{"compound": "gaseous H2SO4", "system": "name: sulfuric acid", "method": "ωB97M-V//ωB97X-D3(BJ)", "O 2p character of the excess-electron orbital in the fragmented anion [%]": 54, "S 3p character of the excess-electron orbital in the fragmented anion [%]": 19, "S 3s character of the excess-electron orbital in the fragmented anion [%]": 16, "fraction of the fragmented anion's excess-electron orbital lying outside the occupied free-atom shells [%]": 11, "r.m.s. radius of the captured electron's orbital in the anion after dissociation [Å]": 1.6}